Simulation summary

Task: estimate the harmonic transition-state theory on optB88-vdW//rev-vdW-DF2 result for the elementary reaction Mo(acac)3(ads) + O(ads) → Mo(CH₃C(O)CC(CH₃)O)(acac)2(ads) + OH(ads) on the Mo(110) surface (acac: acetylacetonate) (remark: the same calculation in rev-vdW-DF2 missed its lab check on barriers; the barrier may be too low, as DFT didn't follow the whole path).
Answer: log10 of the forward rate constant in s⁻¹ (200 °C, per site at unit coverages) -5.2, log10 of the forward rate constant in s⁻¹ (300 °C, per site at unit coverages) -2.1, log10 of the forward rate constant in s⁻¹ (400 °C, per site at unit coverages) 0.1 and log10 of the backward rate constant in s⁻¹ (300 °C, per site at unit coverages) 4.9

Task: estimate the harmonic transition-state theory on RPBE//rev-vdW-DF2 result for the reaction Ru(C2H5)Cp(CO)2* → RuCp(CO)2* + C2H5* on Ru(0001) precovered with 10.1 H per nm² (1.59 nm² cell) (remark: the search may have missed a lower arrangement of the layer; may be too fast, as any rise to the separated fragments isn't counted).
Answer: log10 of the forward rate constant in s⁻¹ (200 °C) 6.7, log10 of the forward rate constant in s⁻¹ (300 °C) 7.8, log10 of the forward rate constant in s⁻¹ (400 °C) 8.6 and log10 of the reaction probability per collision from the gas (300 °C, if the layer doesn't block it) -11.7